{"compound": "Al(N(CH3)2)2(EtCp) adsorbed on Al/Ni-terminated NiAl(110)", "method": "rev-vdW-DF2", "C–N bond length in the adsorbate [Å]": 1.48}
{"compound": "amorphous In-Ga-Zn oxide (In:Ga:Zn = 2:1:3)", "system": "Ga atom (with a share of the trapped electrons; neighbours O at 1.86, 1.90 and 1.98 Å; nearest metal In at 2.62 Å; 3.84 Å from the defect) at interstitial H (charge -1; as a hydroxyl; nearest metals Zn at 2.4 Å, Zn at 2.5 Å, In at 2.6 Å, In at 2.6 Å and In at 2.7 Å)", "method": "r²SCAN", "remark": "such values missed their lab check; a learned potential made the glass; metals trap two of the electrons, and in HSE06 such forms are almost never as stable as charge +1; includes a lasting rearrangement of the glass", "NQCC C_Q for Ga-71 [MHz]": 26.8, "electric field gradient asymmetry parameter": 0.20}
{"compound": "dysprosium-doped ZrO2, monoclinic P21/c polymorph, 18.8% cation-site substitution, 4.69% of O sites vacant as compensation", "system": "stress-free, Zr26Dy6O61 SQS supercell, one configuration", "method": "r²SCAN+rVV10", "remark": "not checked against measurements", "Hill average of the bulk modulus, KH [GPa]": 174, "shear modulus (Voigt–Reuss–Hill average) [GPa]": 81}
{"compound": "Al8Mo3", "space_group": "C2/m", "system": "off-center C on Mo's site, the 2a Mo site, cell with β = 101°", "method": "RPBE + defect scattering theory", "remark": "not checked against measurements; only the initial slope, as a whole at.% may add far less; another form has nearly the same energy; may not be converged with the cell's size", "Tr(Δρ0)/(3c) (c → 0) [μΩ cm per at.%]": 5560}
{"compound": "the reaction SiF2N(CH3)2* → N(CH3)2* + SiF2* on Ni-terminated δ-Ni2Si(100) (axes b < a < c)", "method": "harmonic transition-state theory on RPBE//rev-vdW-DF2", "remark": "a lower minimum than the products' lies just after the saddle", "log10 kb (s⁻¹ per site, unit coverages) at 300 °C": 9.2}
{"compound": "wurtzite AlN alloyed with In at 8.33% of the cation sites", "system": "(0001) film, +1% biaxial strain, one Al44In4N48 SQS, single-domain", "method": "r²SCAN+rVV10", "remark": "not checked against measurements", "stiffness matrix element C11 [GPa]": 368, "stiffness matrix element C12 [GPa]": 124, "stiffness matrix element C13 [GPa]": 105, "stiffness matrix element C33 [GPa]": 345, "stiffness matrix element C44 [GPa]": 116}
{"compound": "fluorinated α-phase Al2O3(0001) with 15.3 F per square nanometre", "system": "ligand transfer F* + HCl → Cl* + HF, which hands Cl to a top Al atom (originally bonded to 3 O and 3 F), surface unit cell of 1.37 nm²", "method": "transition-state theory on RPBE//r²SCAN+rVV10", "remark": "r2SCAN+rVV10 missed its lab check on barriers; a lower path may exist", "log10 of the reaction rate per free site (s⁻¹) from the gas at 1 Torr and 150 °C": -43.2, "log10 of the reaction rate per free site (s⁻¹) from the gas at 1 Torr and 250 °C": -34.4, "log10 of the reaction rate per free site (s⁻¹) from the gas at 1 Torr and 350 °C": -28.5}
{"compound": "wurtzite Al0.67Sc0.33N with P on 8.33% of the anion sites", "system": "stress-free, one quasi-random Al32Sc16P4N44 cell", "method": "DFT-LDA", "remark": "the same calculation in r2SCAN+rVV10 missed its lab check", "electromechanical coupling coefficient k_t² [%]": 12.9}
{"compound": "amorphous InGaZnO4 (cooled at 270 K/ps)", "system": "Zn atom (neighbours O at 1.94, 2.01 and 2.13 Å; H at 1.66 Å; nearest metal In at 3.02 Å; 1.48 Å from the defect) at an O vacancy holding one H (charge -1; as H on metal; the missing O was bonded to 1 In, 1 Ga and 1 Zn; nearest metals Zn at 1.5 Å, Ga at 2.0 Å, In at 2.8 Å, In at 3.2 Å and Ga at 3.3 Å)", "method": "LAK on r²SCAN geometries", "remark": "such values missed their lab check; a learned potential made the glass; it may ionize in a larger cell; metals trap two of the electrons, and in HSE06 such forms are almost never as stable as charge +1", "C_Q(⁶⁷Zn) [MHz]": 24.8, "electric field gradient asymmetry parameter": 0.43}
{"compound": "interstitial Bi in amorphous Al2O3", "system": "total cell charge 0, mean over cells of the lowest-energy site", "method": "DD-PBE0 on r²SCAN geometries", "remark": "not checked against measurements; a learned potential made the glass", "solution energy relative to a free Bi atom [eV]": 1.48}
{"compound": "In+Nb co-substituted ZrO2 with the tetragonal P42/nmc structure (cation-site fractions: 12.5% In, 12.5% Nb)", "system": "stress-free, Zr24In4Nb4O64 SQS supercell, one configuration", "method": "r²SCAN", "remark": "the same calculation in r2SCAN+rVV10 missed its lab check; functionals disagree widely", "mean static dielectric constant at fixed strain": 71.5, "lowest eigenvalue of the clamped static dielectric tensor": 18.4, "intermediate principal clamped static permittivity ε^S": 73.3, "ε_max^S (static, largest principal value)": 122.7}
{"compound": "gas-phase dissociative electron attachment e⁻ + Al(iPr)Cl2 → AlCl2⁻ + iPr", "method": "PBE0-D3(BJ)//ωB97X-D3(BJ)", "remark": "not checked against measurements", "thermochemical onset at 0 K [eV]": 0.71}
{"compound": "amorphous mixed oxide of indium, gallium and zinc in the atomic proportions 1:1:2", "system": "Zn atom (bonded to 4 O; 3.83 Å from the defect) at an O vacancy holding two H (charge 0; as two H on metals; the missing O was bonded to 1 In, 1 Ga and 2 Zn; nearest metals In at 1.9 Å, Zn at 2.4 Å, Zn at 2.4 Å, Ga at 2.7 Å and Zn at 3.4 Å)", "method": "r²SCAN", "remark": "not checked against measurements; a learned potential made the glass; includes a lasting rearrangement of the glass; with the core hole its sign may differ", "initial-state Zn 1s core-level binding energy shift relative to the Zn average in the defect-free film [eV]": -0.16, "initial-state chemical shift of the Zn 1s XPS binding energy from the same atom's defect-free value [eV]": 0.17}
{"compound": "H/Si(100)-(2×1) at one H per dimer atom", "system": "reaction Si-H* + butanal → Si-(butanal·H)*, 1.18 nm² periodic slab, gas held at 10 Pa", "method": "transition-state theory on r²SCAN+rVV10", "remark": "this method missed its lab check on sticking probabilities", "log₁₀ of the net reaction rate per surface site (s⁻¹) at 150 °C, side reactions ignored": -10.3, "log₁₀ of the net reaction rate per surface site (s⁻¹) at 250 °C, side reactions ignored": -8.4, "log₁₀ of the net reaction rate per surface site (s⁻¹) at 350 °C, side reactions ignored": -7.1, "log₁₀ of the net reaction rate per surface site (s⁻¹) at 450 °C, side reactions ignored": -6.2}
{"compound": "gas-phase dissociative electron attachment e⁻ + InF3(py) → InF2(py)⁻ (as loosely held pieces) + F", "system": "py: pyridine", "method": "PBE0-D3(BJ)//ωB97X-D3(BJ)", "remark": "not checked against measurements", "thermochemical onset at 0 K [eV]": 2.19}
{"compound": "1T-hafnium disulfide", "space_group": "#164", "system": "Fe dopant on a Hf site", "method": "HSE", "remark": "this charge state isn't settled", "dNN(Fe–S) at q = 0 [Å]": 2.35, "Fe off-site displacement, q = 0 [Å]": 0.01, "dNN(Fe–S) at q = -1 [Å]": 2.49, "Fe off-site displacement, q = -1 [Å]": 0.00}